Computed values

Q: What does r2SCAN+rVV10 give for a 2D slab of monoclinic hafnium zirconium vanadium selenide Hf2ZrV2Se10 [C2/m, No. 12] (1 layer) (remark: doubtful: it includes the strain energy of another functional's geometry)?
A: The formation energy is -1.15 eV/atom.

Task: estimate the PET-MAD-S 1.6 (machine-learned potential) result for hexagonal lanthanum hafnium germanide LaHfGe3 [P63/mmc, No. 194].
Answer: formation energy -0.72 eV/atom

Q: What does DFT (LDA) give for NaPoSe2 [I41/amd] (remark: doubtful: it includes the strain energy of another functional's geometry)?
A: The formation energy is -0.56 eV/atom.

Q: What does DFT-PBEsol give for tetragonal intermetallic Nb4Mn5Al [P4/mmm, No. 123]?
A: The formation energy is -0.16 eV/atom.

Task: estimate the PET-OMAD-S (machine-learned potential) result for hexagonal calcium copper silicide CaCu2Si [P63/mmc, No. 194].
Answer: formation energy -0.34 eV/atom

Task: estimate the r2SCAN+D3(BJ) result for trigonal Ti4HfS4Se6 [P3m1, No. 156].
Answer: formation energy -1.44 eV/atom

Task: estimate the DFT (LDA) result for LaYRu2Si2 [P4mm].
Answer: formation energy -0.81 eV/atom

Task: estimate the DFT-r2SCAN result for MgCu5 [C2/m].
Answer: formation energy -0.01 eV/atom

Task: estimate the DFT-PBEsol result for monoclinic intermetallic Ba2In3Bi2 [C2/m, No. 12].
Answer: formation energy -0.53 eV/atom

Task: estimate the SCAN+rVV10 result for monoclinic Lu4S5O3 [Cm, No. 8] (remark: doubtful: it includes the strain energy of another functional's geometry).
Answer: formation energy -2.38 eV/atom

Task: estimate the TM result for triclinic Ag3CuN4C4O4 [P-1, No. 2] (remark: doubtful: it includes the strain energy of another functional's geometry).
Answer: formation energy 0.41 eV/atom

Q: What does DFT-PBEsol give for tetragonal cadmium lead phosphide CdPbP2 [I-42d, No. 122]?
A: The formation energy is 0.10 eV/atom.

Task: estimate the DFT (LDA) result for monoclinic GaAl3Pt2Sr2Si2 [C2, No. 5] (remark: doubtful: it includes the strain energy of another functional's geometry).
Answer: formation energy -0.80 eV/atom

Q: What does DFT-PBEsol give for monoclinic scandium telluride Sc3Te4 [C2/m, No. 12]?
A: The formation energy is -1.26 eV/atom.

Task: estimate the DFT-PBEsol result for monoclinic Cr3Mo3W6C2N10 [Cm, No. 8].
Answer: formation energy -0.44 eV/atom

Q: What does AM05 give for HfTi2N3 [C2/m] (remark: doubtful: it includes the strain energy of another functional's geometry)?
A: The formation energy is -1.82 eV/atom.